Ta2NbAl9 in C2/m, neutral Al vacancy (site 2 of 4), 24-atom cell; DFT-PBE; electronic density of states near the Fermi level (within about 0.4 eV) 0.367 states/eV per atom
ordered TaW₀.₅Mo₀.₅S₄ in Pmm2; DFT-PBE; electronic density of states near the Fermi level (within about 0.4 eV) 0.329 states/eV per atom
Nb₂CN in R-3m, neutral Va_C defect, supercell size: 28 atoms; DFT-PBEsol; electronic density of states near the Fermi level (within about 0.4 eV) 0.368 states/eV per atom
Ca₃LaSi₈ in P-4m2, Al_Si defect (site 1 of 4), dopant: Al, 12.5%; rSCAN; electronic density of states near the Fermi level (within about 0.4 eV) 0.264 states/eV per atom
Ta₄MnS₈ in P6₃/mmc, neutral Mn_Ta defect (site 2 of 2), supercell size: 26 atoms; optB86b-vdW; electronic density of states near the Fermi level (within about 0.4 eV) 0.282 states/eV per atom; spin polarization around the Fermi energy 28.02 %; total spin magnetic moment of the cell 8.901 μB; highest spin moment of any atom 3.896 μB
VZrCN in P3m1, P substituting for N, 25% P; DFT-PBEsol; electronic density of states near the Fermi level (within about 0.4 eV) 0.626 states/eV per atom
TiSnSe₄ in P2₁/m, In_Sn defect, dopant: In, 16.7%; r2SCAN+rVV10; electronic density of states near the Fermi level (within about 0.4 eV) 0.216 states/eV per atom
ZrNb3C4 in R-3m, P substituting for C (next to 3 Nb and 3 Zr), 25% P; rVV10; electronic density of states near the Fermi level (within about 0.4 eV) 0.418 states/eV per atom
ordered Ba₀.₅Sr₀.₅Nb₃O₆ in R3m; AM05; electronic density of states near the Fermi level (within about 0.4 eV) 0.412 states/eV per atom
NbMoGe₂Si₂ in P1; revTPSS; electronic density of states near the Fermi level (within about 0.4 eV) 0.299 states/eV per atom
TiRuO₄ in P-42₁m, neutral Ti_Ru defect, supercell size: 24 atoms; DFT-PBE; electronic density of states near the Fermi level (within about 0.4 eV) 0.434 states/eV per atom
Sr4NbSnTi2O12 in I4/mmm; DFT-PBE (remark: doubtful); electronic density of states near the Fermi level (within about 0.4 eV) 0.192 states/eV per atom
ordered Ge₀.₄Sn₀.₆ in C2/m; DFT-r2SCAN; electronic density of states near the Fermi level (within about 0.4 eV) 0.052 states/eV per atom
FeB-type TiSi in Pnma, In substituting for Si, 1 in 16; RPBE; electronic density of states near the Fermi level (within about 0.4 eV) 0.455 states/eV per atom
TaNbMo4P6 in Cm, Sb substituting for P (site 2 of 3), 1 in 12; r2SCAN+rVV10; electronic density of states near the Fermi level (within about 0.4 eV) 0.422 states/eV per atom
TaIrO₄ in Pmn2₁, Sb_Ta defect, dopant: Sb, 25%; DFT-r2SCAN; electronic density of states near the Fermi level (within about 0.4 eV) 0.262 states/eV per atom
ThCr2Si2-type BaRh₂As₂, Al_As defect, substituted fraction x = 1/10; DFT-PBEsol; electronic density of states near the Fermi level (within about 0.4 eV) 0.594 states/eV per atom
Au₈Pd₄In₃Bi in I4/mmm; DFT-PBEsol; electronic density of states near the Fermi level (within about 0.4 eV) 0.388 states/eV per atom; ΔE_mix vs. P4/mmm Au₂PdIn and P4/mmm Au₂PdBi 9.600 meV per atom
TiAl₃ (titanium trialuminide) in C2/m, Sc_Ti defect, substituted fraction x = 1/6; DFT-r2SCAN; electronic density of states near the Fermi level (within about 0.4 eV) 0.550 states/eV per atom
NdRh₂Si₂ in I4/mmm, neutral Va_Si defect, supercell size: 25 atoms; DFT-PBEsol; electronic density of states near the Fermi level (within about 0.4 eV) 0.471 states/eV per atom
W₃NbSe₂Te₆ in Pm; DFT (LDA); electronic density of states near the Fermi level (within about 0.4 eV) 0.316 states/eV per atom
Li₃MgAg₄ in Im-3m; DFT-PBEsol (remark: doubtful); electronic density of states near the Fermi level (within about 0.4 eV) 0.314 states/eV per atom
ordered Si₀.₅Sn₀.₅ in P3m1, Bi_Sn defect (next to 4 Sn), substituted fraction x = 1/12; DFT-PBEsol; electronic density of states near the Fermi level (within about 0.4 eV) 0.229 states/eV per atom
A15 Nb3Al in Pm-3n; SCAN; electronic density of states near the Fermi level (within about 0.4 eV) 1.204 states/eV per atom